Calculated properties

crystal & space group & system & theory & remark & result \\
\hline
HfZr2PdNi3Sb4 & Pm & +0.8% biaxial strain in the (001) plane & PET-OMat-S (machine-learned potential) & - & energy difference ΔE with respect to the unstrained lattice 1.094 meV per atom; ⟨σ$_∥$⟩ (tension positive) 1.117 GPa \\
Rh3Co13 & Cmm2 & -1% biaxial strain in the (010) plane & GGA-PBEsol & doubtful & energy difference ΔE with respect to the unstrained lattice 3.796 meV per atom \\
Hg3ZnS2Se2 & Cmm2 & -3% uniaxial strain along [100] & r²SCAN & - & energy difference ΔE with respect to the unstrained lattice 3.579 meV per atom; applied uniaxial stress (σ > 0 for tension) -1.442 GPa \\
alpha-lead(IV) oxide & Pbcn & -1.6% uniaxial deformation along [100] & LDA & doubtful: it relaxed to a cell whose proportions differ from the given one's by over 8% & energy difference ΔE with respect to the unstrained lattice 1.886 meV per atom; applied uniaxial stress (σ > 0 for tension) -2.579 GPa \\
MgAl2O4 & R3m & -3.6% uniaxial strain along [11-20] & r²SCAN & - & energy difference ΔE with respect to the unstrained lattice 11.94 meV per atom; applied uniaxial stress (σ > 0 for tension) -11.49 GPa \\
CrPt4Ni3 & I4/mmm & -3.6% uniaxial strain along [001] & PET-OMat-S (machine-learned potential) & - & energy difference ΔE with respect to the unstrained lattice 8.128 meV per atom; applied uniaxial stress (σ > 0 for tension) -5.034 GPa \\
In$_5$GaAs$_3$Sb$_3$ & Pmm2 & +3.6% strain along [100], no Poisson relaxation & N12 & - & energy difference ΔE with respect to the unstrained lattice 9.734 meV per atom; applied uniaxial stress (σ > 0 for tension) 2.775 GPa \\
Hg$_5$S$_2$Te$_3$ & I$\bar{4}$m2 & shear strain of +3.38% between the [001] and [110] directions & PET-OMat-S (machine-learned potential) & - & energy difference ΔE with respect to the unstrained lattice 1.900 meV per atom; tangential stress 0.548 GPa \\
SnK$_2$SeTe & P2$_1$/m & +2.25% uniaxial deformation along [010] & GGA-PBEsol & - & energy difference ΔE with respect to the unstrained lattice 1.818 meV per atom; applied uniaxial stress (σ > 0 for tension) 0.723 GPa \\
Sn$_3$Ge$_2$Si & P3m1 & +1.5% (0001) biaxial strain & MACE-MPA-0 (machine-learned potential) & - & energy difference ΔE with respect to the unstrained lattice 3.146 meV per atom; ⟨σ$_∥$⟩ (tension positive) 1.150 GPa \\
lithium magnesium bromide Li$_2$MgBr$_4$ & Cmmm & +0.8% uniaxial deformation along [010] & LDA & - & energy difference ΔE with respect to the unstrained lattice 0.145 meV per atom; applied uniaxial stress (σ > 0 for tension) 0.303 GPa \\
SC16 GaAs & Pa-3 & +2% uniaxial strain along [110], other dimensions held & MACE-MPA-0 (machine-learned potential) & - & energy difference ΔE with respect to the unstrained lattice 2.657 meV per atom; applied uniaxial stress (σ > 0 for tension) 1.913 GPa \\
CdSr$_2$GeN & P2$_1$/m & biaxially strained by -3% in the (001) plane, cell otherwise fixed & r²SCAN & doubtful & energy difference ΔE with respect to the unstrained lattice 18.46 meV per atom \\
Mg-Rh-Al compound MgRh$_4$Al$_3$ & Cmmm & +0.5% (001) biaxial strain & PET-OMAD-S (machine-learned potential) & - & energy difference ΔE with respect to the unstrained lattice 0.659 meV per atom; ⟨σ$_∥$⟩ (tension positive) 1.565 GPa \\
W-Ru-Co compound W$_2$RuCo$_5$ & Amm2 & -3% uniaxial deformation along [010] & PET-OMat-S (machine-learned potential) & - & energy difference ΔE with respect to the unstrained lattice 14.52 meV per atom; applied uniaxial stress (σ > 0 for tension) -13.27 GPa \\
lanthanum tungsten oxide LaWO$_4$ & C2/c & +2% (010) biaxial strain & SevenNet-0 (machine-learned potential) & - & energy difference ΔE with respect to the unstrained lattice 6.953 meV per atom; ⟨σ$_∥$⟩ (tension positive) 3.911 GPa \\
silicon(II) sulfide (SiS) & Cmc2$_1$ & +0.75% uniaxial deformation along [100] & LDA & - & energy difference ΔE with respect to the unstrained lattice 0.605 meV per atom; applied uniaxial stress (σ > 0 for tension) 1.252 GPa \\
EuAg2Si2 & I4/mmm & +1.6% biaxial strain in the (110) plane & PET-OMat-S (machine-learned potential) & - & energy difference ΔE with respect to the unstrained lattice 4.456 meV per atom; ⟨σ$_∥$⟩ (tension positive) 2.200 GPa \\
Hg3Zn5S6Te2 & P3m1 & +1% uniaxial strain along [0001] & GGA-PBEsol & - & energy difference ΔE with respect to the unstrained lattice 0.659 meV per atom; applied uniaxial stress (σ > 0 for tension) 0.902 GPa \\
Ga5P3As2 & C2 & -2% biaxial strain in the (010) plane & CHGNet 0.3.0 (machine-learned potential) & - & energy difference ΔE with respect to the unstrained lattice 2.766 meV per atom; ⟨σ$_∥$⟩ (tension positive) -0.961 GPa \\
vanadium molybdenum sulfide VMo$_2$S$_4$ & C2/m & +1.2% uniaxial deformation along [001] & SevenNet-l3i5 (machine-learned potential) & - & energy difference ΔE with respect to the unstrained lattice 0.931 meV per atom; applied uniaxial stress (σ > 0 for tension) 1.544 GPa \\
Ga$_3$In$_5$P$_4$As$_4$ & Cm & +1.5% (010) biaxial strain & r²SCAN & - & energy difference ΔE with respect to the unstrained lattice 4.789 meV per atom; ⟨σ$_∥$⟩ (tension positive) 2.076 GPa \\
HfCaNa2Te4 & P2/m, monoclinic & -1% (010) biaxial strain & r²SCAN & - & energy difference ΔE with respect to the unstrained lattice 1.274 meV per atom; ⟨σ$_∥$⟩ (tension positive) -0.679 GPa \\
CV2 & P-3m1 & -1% biaxial strain in the (11-20) plane & PET-OMAD-S (machine-learned potential) & - & energy difference ΔE with respect to the unstrained lattice 3.133 meV per atom; ⟨σ$_∥$⟩ (tension positive) -4.884 GPa \\